Simulation summary

Crystal; Symmetry; System; Theory; Result
Co2Sn3Y3; No. 12; -2.25% biaxial strain in (001), no Poisson relaxation; r²SCAN; "mean density of states in a window of roughly ±0.2 eV centred on E_F 0.599 states/eV per atom; energy relative to the unstrained structure 15.70 meV atom⁻¹; average of the two in-plane principal stresses (tension taken as positive) -5.191 GPa"
Cd2SeTe; No. 59; -; rSCAN; mean density of states in a window of roughly ±0.2 eV centred on E_F 0.219 states/eV per atom